Calculated properties

| formula | symmetry | functional | result |
|---|---|---|---|
| orthorhombic Ba1 Ga4 Ir1 | No. 51 | r²SCAN | density of states at the Fermi level 0.33 per eV per atom |
| CrTcF6 | C2/m | r2SCAN+U | ΔH_f -2.59 eV per atom |
| orthorhombic Mg2 N3 Nb1 | No. 36 | r²SCAN | unsigned quadrupole coupling constant (QCC) of Nb 46.9 MHz; highest nuclear quadrupole resonance frequency of niobium 7.49 MHz |
| tetragonal I2 La1 Np1 O2 | No. 99 | r2SCAN+rVV10 | E(VB) − E(VB−1) in the spin channel of the valence-band maximum 0.01 eV |
| monoclinic F1 O3 Sb1 Se1 | No. 11 | HSE | calculated lowest direct bandgap 4.97 eV; calculated electronic band gap E_g with SOC included 4.78 eV; calculated direct band gap with SOC 4.91 eV |
| tetragonal Ag1 Al3 La4 | No. 123 | r²SCAN | CIELAB lightness L* 82; CIELAB a* 2; yellowness (b*) -3; CIELAB chroma C* 3 |
| monoclinic Pu2 Rb2 S6 U1 | No. 12 | r2SCAN+rVV10 | convex hull distance ΔE_hull 15 meV per atom; E_coh 4.95 eV per atom; density 5.38 g/cc |
| tetragonal Sr2ZnWO6 (strontium zinc tungstate) | No. 87 | r²SCAN | mean Bader charge on strontium atoms 1.64 e; mean Bader charge on zinc atoms 1.41 e; mean Bader charge on tungsten atoms 3.11 e; mean Bader charge on oxygen atoms -1.30 e |